First-principles data

Compound  Symmetry  System  Functional  Remark  Result
SnCs₂Br₂Cl₄  I4/mmm, tetragonal  Te_Br defect, 1-in-8 replacement  WC  -  ΔE_sub 2.8 eV
Fe3Ge  Pm-3m  -  PET-OMat-S (machine-learned potential)  -  K_0 148 GPa
HfZrTa2Ge2  I4mm  neutral Zr-on-Ta antisite, 30-atom cell, from the pure elements  WC  doubtful: it includes the strain energy of another functional's geometry  defect formation energy 0.0 eV
PdEuKO₃  C2/m, monoclinic  (100) surface plane, slab thickness = 12.6 Å  hybrid DFT (HSE06)  -  maximum spin magnetic moment on a single atom 6.020 μB
Co₁₄FeGe  P4/mmm, tetragonal  Ge_Co (q = 0) defect (site 3 of 5), supercell of 32 atoms  DFT-PBEsol  -  D(E) averaged from about 0.4 eV below to about 0.4 eV above E_F 1.246 states/eV per atom; spin polarization near the Fermi level -45.60 %; M_tot per cell 42.07 μB; maximum spin magnetic moment on a single atom 2.385 μB
Pb₅SrTe₆  P3̄1m, trigonal  -  hybrid DFT (HSE06)  -  directionally averaged hole effective mass (harmonic mean) 0.233 m_0; enthalpy of mixing ΔH_mix from the P63/mmc end members SrTe and PbTe 2.710 meV atom⁻¹
PdCo₃  I4/mmm, tetragonal  (100) surface plane, slab thickness = 5.4 Å  hybrid DFT (HSE06)  doubtful: the run may have ended in a false, metastable or unconverged electronic or spin state  magnetic moment 1.6 μB/atom
TlCdLi₂  F4̄3m, cubic  (110) surface plane, slab thickness = 9.5 Å  r2SCAN+D4  -  D(E) averaged from about 0.2 eV below to about 0.2 eV above E_F 0.384 states/eV per atom
AlNi₂Hf₂As  I4̄2d, tetragonal  -  PBEsol+DMFT  -  highest long-lived on-site d-electron moment in the paramagnetic (PM) phase 0.022 μB; largest instantaneous d-shell magnetic moment 1.013 μB
Sn₂NiPd  P3̄m1, trigonal  (112̄0) surface plane, slab thickness = 8.0 Å  MACE-MPA-0 (machine-learned potential)  -  γ_surf 1.0 J/m²
Sn₃Zr₂Se₁₀  C2/m, monoclinic  free-standing 2D crystal, layer count 2  r2SCAN+D3(BJ)  -  E_vac − E_VBM 6.2 eV
VW₃S₆Se₂  Imm2, orthorhombic  P_S defect (next to 3 W), 1-in-12 replacement  rVV10  -  D(E) averaged from about 0.4 eV below to about 0.4 eV above E_F 0.474 states/eV per atom
NbMo3S8  -  neutral Mo vacancy (site 3 of 3) in a sheet, 36-atom cell  rMS-RPBEl  -  WF 5.8 eV
V₂LaSi₂C  P4/mmm, tetragonal  Vac_C (q = 0) defect, supercell of 24 atoms  MS1  -  D(E) averaged from about 0.4 eV below to about 0.4 eV above E_F 0.624 states/eV per atom
L10 MnPt  -  Si_Pt defect, 1-in-16 replacement  DFT-PBEsol  doubtful: the run may have ended in a false, metastable or unconverged electronic or spin state  D(E) averaged from about 0.4 eV below to about 0.4 eV above E_F 0.540 states/eV per atom; maximum spin magnetic moment on a single atom 3.467 μB
Ga4AlSb5  I-4m2  -  DFT-PBEsol  -  atomic volume 29 Å³/atom
In₅RbS₈  C2/m, monoclinic  As_S defect (site 2 of 4), As doping level: 6.25%  hybrid DFT (HSE06)  -  calculated largest spacing between adjacent energy levels near the Fermi level 1.473 eV; calculated occupied-unoccupied gap 0.000 eV
τ-MnAl  P4/mmm  Ir substituting for Mn, 1 in 16  DFT (LDA)  -  D(E) averaged from about 0.4 eV below to about 0.4 eV above E_F 0.655 states/eV per atom; spin polarization near the Fermi level -38.51 %; M_tot per cell 35.17 μB; maximum spin magnetic moment on a single atom 2.451 μB
BeNaSb  P6₃/mmc, hexagonal  Ge_Sb defect, 1-in-8 replacement  DFT (r2SCAN)  -  calculated largest spacing between adjacent energy levels near the Fermi level 0.924 eV; calculated occupied-unoccupied gap 0.000 eV
Zr3NbN4  R-3m  -  HISS  -  calculated band gap 0.0 eV
InMgCa  P4/nmm, tetragonal  -  DFT (r2SCAN)  -  lattice constant a 4.520 Å; c lattice constant 8.202 Å
NbTaGe  Pnma, orthorhombic  -  SevenNet-l3i5 (machine-learned potential)  without LO-TO splitting  highest optical phonon frequency at Γ 272 cm⁻¹
Ca2CrTaO6  C2/m  neutral Ca vacancy, 40-atom cell, from the pure elements  DFT (r2SCAN)  not the ground state  defect formation energy 7.2 eV
RuCaSr₂O₆  Fm3̄m, cubic  -  DFT (r2SCAN)  not the ground state  magnetic moment 0.2 μB/atom